We ran DFT (r2SCAN) on the silver copper fluoride AgCuF₆ (P312, #149) and found that its magnetic moment is 0.00 μB per atom.
When AgTcO(PO₄) (Pna2₁, #33) is calculated with DFT (r2SCAN), the magnetic moment is 0.38 μB per atom.
We ran DFT (PBE) on SrY2Te4 (R-3m) and found that its magnetic moment is 0.00 μB per atom.
We ran DFT (r2SCAN) on the tantalum manganese cobalt boride TaMnCo₂B₆ (Amm2, #38) and found that its magnetic moment is 0.00 μB per atom.
We ran DFT (r2SCAN) on the sodium barium tungsten oxide Na₂Ba₄W₂O₁₁ (Amm2, #38) and found that its magnetic moment is 0.00 μB per atom.
When the lithium nitride Li₃N (Fm3̄m, #225) is calculated with DFT (r2SCAN), the magnetic moment is 0.00 μB per atom.
We ran r2SCAN+rVV10 on Mg₂TiO₃(TeO₃) (P3̄, #147) and found that its magnetic moment is 0.00 μB per atom.
We ran r2SCAN+D4 on As₂Te (P2/c, #13) and found that its magnetic moment is 0.00 μB per atom.
We ran r2SCAN+rVV10 on the sodium titanium bromide Na₂Ti₃Br₈ (R3̄m, #166) and found that its magnetic moment is 0.15 μB per atom.
We ran DFT (r2SCAN) on the Mn-Pd-Sn compound MnPd₂Sn₃ (P4̄m2, #115) and found that its magnetic moment is 0.73 μB per atom.
When BaBeP₂O₇ (C2, #5) is calculated with DFT (r2SCAN), the magnetic moment is 0.00 μB per atom.
We ran r2SCAN+rVV10 on the cesium copper cadmium selenide Cs₄Cu₂Cd₅Se₈ (I222, #23) and found that its magnetic moment is 0.00 μB per atom.